| compound | space group | method | mean distance from In to its 13 nearest neighbours [Å] |
|---|---|---|---|
| Fe3AlInSi3 | P-1 | hybrid DFT (HSE06) | 2.792 |